Simulation summary

Compound & Space group & System & Theory & Remark & Result \\
\hline
Si–Si bond oxidation in Si(SiH$_3$)$_2$F-SiH$_3$ (Si cluster model) by aqueous ClO⁻ & - & 3 further explicit waters, etchant at 1 mol/L, multistep oxidation & r2SCAN-D4/SMD//B3LYP-D4 & this method missed its lab check; rough, as its top isn't a saddle; only the oxidant's O transfer was searched, and its Cl transfer may be much faster & Gibbs energy of activation at 25 °C taken as the largest increase from the reactants or any preceding minimum 35.5 kJ/mol; per-bond log10 TST rate (rate in s⁻¹) for 1 M etchant at T = 25 °C 6.6 \\
H-covered Si(111) with one H adsorbed on each first-layer Si atom & - & one impact of a neutral 25 eV Ar atom, incident along the normal, on a line that passes 1.72 Å from H 1.5 Å above the top and 1.72 Å from Si at the top, slab at 0 K, depths below the host's highest atom, negative above it & r2SCAN molecular dynamics & one trajectory, not a mean & slab KE at t = 1.2 fs 0.00 eV; slab KE at t = 7.1 fs 0.00 eV; slab KE at t = 13 fs 0.04 eV; slab KE at t = 19 fs 0.30 eV; slab KE at t = 25.1 fs 0.37 eV; slab KE at t = 31.4 fs 0.64 eV \\
InGaZnO$_4$ (amorphous, 6.9 surface OH per nm²) & - & surface Zn atom (bonded to 4 O; 2.6 Å below the adsorbate-free surface's top heavy atom) beside the adsorbed product of the step O-H* + O-ZrCl3* → (O)2ZrCl2* + HCl (earlier: ZrCl4 binds at O-H and loses Cl as HCl), coverage 0.86 per nm² & PBEsol ΔSCF on r2SCAN+rVV10 geometries & its lab check passed, but had no case like this; one small patch, and a learned potential made the glass; the surface is metastable, as it has a lower form; its calibration, in a metal, may not carry over; the product may have lower forms & binding energy E$_b$ of the zinc 2p3/2 level with respect to the vacuum level of the surface without adsorbates (calibrated to one measured line) 1025.94 eV \\
baddeleyite-type hafnium(IV) oxide & - & magnesium replacing hafnium adjacent to scandium replacing hafnium, charge 0, spin 1/2, about C1 symmetry, nucleus: Sc with 7 O at 2.10 to 2.28 Å, part of the defect, 2.28 Å from the atom with the most spin & DFT-HSE06 & - & Voronoi spin population of the atom -0.004 electrons; d-orbital spin population in the atom's PAW sphere -0.004 electrons \\
deposition of Mo(s) from MoBr$_4$(g) and 3/2 H$_2$(g), releasing 1/2 Br$_2$(g) and 3 HBr(g) & - & - & ωB97M-V with measured sublimation enthalpies & this method missed its lab check & 298 K reaction enthalpy 0.21 eV \\
Mg-doped polar orthorhombic ZrO$_2$ (Pca2₁) with Mg on 6.25% of cation sites and charge-compensating vacancies on 3.12% of O sites & - & (111) film at 0% biaxial strain, one quasi-random Zr30Mg2O62 cell, uniform polarization reversal with the polar and spacer layers swapping roles & HSE06 on r2SCAN+rVV10 geometries & not checked against measurements & ΔE$_{sw}$ (switching barrier) 29.9 meV per formula unit \\
hexagonal lanthanum sesquioxide & - & yttrium replacing lanthanum adjacent to a native oxygen interstitial, charge -1, spin 1/2, about Cs symmetry, nucleus: La with 7 O at 2.28 to 2.77 Å, 4.65 Å from the atom with the most spin & DD-PBE0 on HSE06 geometries & this charge is never the stable one; the isotropic part lacks core polarization & A$_{iso}$(¹³⁹La) 12.2 MHz; b(¹³⁹La) (A∥ = a$_{iso}$ + 2b) 1.43 MHz \\
TiBr* decomposition into Ti* and Br* on the Al-terminated (110) surface of Al$_3$Ti precovered with 5.7 Al(CH$_3$) species per nm² & - & 1.4 nm² cell & rev-vdW-DF2 & this method puts whole depositions too far uphill; the layer rearranges into a lower form than its reference; an adsorbed state may be short-lived; the layer has a lower arrangement that the search missed; the search may have missed a lower arrangement of the layer & reaction energy with each species adsorbed separately 0.51 eV \\
monoclinic zirconium(IV) oxide & #14 & tantalum replacing zirconium adjacent to hydrogen at an interstitial site, charge +1, spin 1/2, about C1 symmetry, nucleus: Zr with 7 O at 2.05 to 2.25 Å, 3.4 Å from the atom with the most spin & DD-PBE0 on HSE06 geometries & this charge is never the stable one & Voronoi spin population of the atom 0.017 electrons \\
3C-gallium monophosphide & - & nitrogen replacing phosphorus adjacent to a vacancy on the phosphorus sublattice, charge -1, atom: P with 4 Ga at 2.34 to 2.44 Å, 3.8 Å from the defect & r2SCAN ΔSCF & such values missed their lab check, which had only other elements; one k-point can split like atoms by about 0.3 eV & P 2p core-level binding energy shift from the defect-free crystal -0.49 eV; initial-state term of ΔE$_B$(P 2p) (defective minus perfect crystal) -0.41 eV; final-state contribution to the P 2p core-level shift relative to the perfect crystal -0.08 eV \\
Ta(110) with a terrace Cl coverage of 3.3 nm⁻² & - & etch step *TaCl2 + *Cl → TaCl3(g) (the Ta is an adatom, and takes Cl from the terrace), 1.23 nm² cell & r2SCAN+rVV10 & other bonds change too & q$_{TS}$(Cl) of the reacting atom (Bader) -0.74 e \\
reaction Ir(MeCp)(cod)* → Ir(cyclo[CCH2CH2CHCHCH2CH2CH])(MeCp)* + H* on Ir(211) precovered with 7.7 NH per nm² & - & 1.82 nm² cell, cod: 1,5-cyclooctadiene & RPBE//rev-vdW-DF2 & DFT didn't follow the whole path; the reactant is unbound in this method, so this means little & forward barrier E$_a$,fwd, referenced to the adsorbed reactant 3.78 eV \\
sapphire (aluminum(III) oxide) & - & yttrium replacing aluminum adjacent to a native oxygen interstitial, charge -1, spin 1/2, about C1 symmetry, nucleus: O with 4 Al at 1.85 to 1.98 Å, 2.23 Å from the atom with the most spin & DFT-HSE06 & this charge is never the stable one & a$_{iso}$(¹⁷O) -22.2 MHz; anisotropic ¹⁷O hyperfine coupling constant b (A∥ = a + 2b) -6.09 MHz; ¹⁷O NQCC 2.13 MHz; asymmetry parameter of the electric-field-gradient (EFG) tensor 0.70; Voronoi spin population of the atom 0.033 electrons; N$_s$↑ − N$_s$↓ in the atom's PAW sphere 0.003 electrons \\
non-crystalline Ga-Zn oxide of metal composition Ga:Zn = 1:1 & - & Zn atom (bonded to 4 O; 3.52 Å from the defect) at interstitial H (charge +1; as a hydroxyl; nearest metals Zn at 2.5 Å, Ga at 2.5 Å, Ga at 2.5 Å, Ga at 2.6 Å and Zn at 2.8 Å) & DFT-r2SCAN & such values missed their lab check; a learned potential made the glass; includes a lasting rearrangement of the glass & ⁶⁷Zn NMR quadrupolar coupling parameter C_Q 19.0 MHz; EFG tensor asymmetry 0.22 \\
scandium trialuminide & #221 & random distribution of Ag on the Al sublattice, 2.9 per 100 lattice sites, or 4% of the Al sites, atoms at rest, averaged over directions & PBEsol + Kubo-Greenwood & - & ρ$_0$ 14.8 μΩ·cm; residual electrical resistivity normalized by defect concentration 5.1 μΩ cm per % of sites \\
wurtzite aluminium nitride & - & calcium replacing aluminum adjacent to a vacancy on the aluminum sublattice, net spin 1 μB at charge +1 and 0 μB at charge 0 & HISS + one-dimensional multiphonon theory with HSE06 coupling & the same atoms are lower as another defect; from an extrapolated curve; such values missed their lab check badly, and real capture can be far faster & direct nonradiative multiphonon hole capture cross section at room temperature, initial charge state 0 5.7e-20 cm² \\
(111)-oriented bixbyite Y$_2$O$_3$ with a hydroxylated surface (bridging OH: 3.1 nm⁻²) & - & band of the symmetric C-H stretch of CH3 bonded to Si (3 modes per cell) at the reacting site after the step O-H* + SiMe3(NMe2) → O-SiMe3* + HNMe2, 1.9 nm² cell & r2SCAN+rVV10 & the product may have lower forms & mean bond distance of the stretching bonds 1.098 angstrom; axial component of the bond's Cartesian interatomic force constant 29.3 eV/Å² \\
clean (010) surface of β-Ga$_2$O$_3$ & - & F atom (in F5W; bonded to W, and to Ga of the surface; F-W 2.28 Å, F-surface Ga 1.84 Å) of reacted WF6 (split into F5W (on Ga and O) and F (on Ga)), coverage 0.73 per nm² & PBEsol ΔSCF on r2SCAN+rVV10 geometries & its lab check passed, but had no case like this; the surface is metastable, as it has a lower form; other products may be lower & binding energy E$_b$ of the fluorine 1s level with respect to the vacuum level of the surface without adsorbates (calibrated to one measured line) 690.84 eV \\
second reaction intermediate for cleaving the Si–N bond of Si(CH$_3$)(OH)$_2$–NHSiH$_3$ (a cluster representing SiCN) with HF$_2$⁻ and NH$_4$⁺ in water & - & 3 further explicit waters, etchant at 1 mol/L, its parts already together, associative path; at this point: adduct & B3LYP-D4/C-PCM & - & r(Si–N_leaving) 2.173 angstrom; length of the new Si-F bond 1.700 angstrom; entering group–reaction centre–leaving group bond angle 175 deg \\
gaseous GaCl3(NH3) & - & name: amminetrichlorogallium & binary-encounter-Bethe (BEB) theory on G0W0 levels//ωB97X-D3(BJ) & this method missed its lab check & peak value of the total electron ionisation cross-section Q$_{ion}$ 15.9 Å² \\
diamond(100)-(2×1), with one H on each dimer atom, after replacing 15.8 H per nm² by F & - & 1.01 nm² cell & r2SCAN+rVV10 & from a provisional projection & mean ICOHP in the starting surface of the carbon–carbon back bonds that remain intact, surface C subsequently bonded to 1 added F -10.07 eV; mean ICOHP of remaining carbon–carbon back bonds after the modification at surface C attached to 1 added F -10.18 eV \\
solution-phase equilibrium [La(C$_2$H$_7$O$_7$P$_2$)(H$_2$O)$_7$]²⁺ ⇌ [La(C$_2$H$_6$O$_7$P$_2$)(H$_2$O)$_6$]⁺ + H⁺ + H$_2$O (solvent: water) & - & ligand, in any protonation state: 1-hydroxyethane-1,1-diphosphonate & ωB97M-V/SMD//B3LYP-D4 with 12 explicit outer waters & this method missed its lab check; the method's mean absolute error on like measurements is 1.6 log units & acidity constant pK_a at 25 °C -3.5; standard Gibbs free energy of reaction at 25 °C -20.1 kJ/mol \\
RuSi & Pm-3m & in biaxial tension in (111), equal strains in the plane, free along its normal & RPBE & past the first instability in r2SCAN & average in-plane true stress at 6% biaxial strain 16.7 GPa; average in-plane true stress at 8% biaxial strain 21.3 GPa; average in-plane true stress at 10% biaxial strain 25.0 GPa; average in-plane true stress at 12% biaxial strain 27.8 GPa; average in-plane true stress at 14% biaxial strain 29.9 GPa; average in-plane true stress at 16% biaxial strain 31.3 GPa \\
silanol-terminated SiO$_2$(101) in the α-cristobalite structure, α$_{OH}$ = 4.9 OH/nm² (single silanols only) & - & reaction O-VO(OiPr)2* + H2O → O-VO(OH)(OiPr)* + iPrOH (co-reactant's ligand exchange; following O-H* + VO(OiPr)3 → O-VO(OiPr)2* + iPrOH; the grafted V is bonded to one O of the surface), 1.63 nm² cell & r2SCAN+rVV10 & the reference surface relaxed to a lower form & bond distance of the new V-O bond in the product state 1.79 angstrom; bond distance of the new H-O bond in the product state 0.98 angstrom \\